Simulation summary

compound	symmetry	functional	V/N [Å³/atom]
CdLi₂SiTe₄	No. 121	DFT (PBEsol)	29.7